Computed values

* an extra La atom in amorphous SiOCN with 11% H, charge +3, Fermi level at mid-gap, mean over cells' lowest sites: r²SCAN (remark: not checked against measurements; the glass is a bond-switching model) solution energy (against bulk La) 0.69 eV, solution energy (against a free La atom) -3.24 eV
* clean Cu(111) surface, reaction Hf(OiPr)4 → Hf(OiPr)3* + OiPr* (Hf(OiPr)4 = tetraisopropoxohafnium), 1.48 nm² slab cell, gas phase at 10 Pa: transition-state theory on rev-vdW-DF2//r²SCAN+rVV10 (remark: this method missed its lab check on sticking probabilities) log10 of the rate constant of the reaction from the adsorbed state in s⁻¹ (250 °C) 6.1